[PET-OMAD-S (machine-learned potential)] Cd3Sn3S2Se4 [P-3m1]: bulk elastic modulus = 60 GPa
[DFT (PBEsol)] Ta5Mo [Cmmm]: bulk elastic modulus = 218 GPa